Computed values

InGaAsSb (space group R3m); PBEsol; a: 4.306 Å; c lattice constant: 21.34 Å; theoretical density: 5.541 g/cm3; mean nearest-neighbour (NN) spacing: 2.608 Å; distance from gallium to the closest atom in its first coordination shell: 2.580 Å; longest Ga–neighbour distance in the first coordination sphere: 2.644 Å
ordered Ba0.5Sr0.5HfO3 (space group #123), pressure: 9 GPa; r2SCAN; a: 4.072 Å; c lattice constant: 8.143 Å; theoretical density: 8.339 g/cm3; mean nearest-neighbour (NN) spacing: 2.196 Å; distance from hafnium to the closest atom in its first coordination shell: 2.011 Å; longest Hf–neighbour distance in the first coordination sphere: 2.061 Å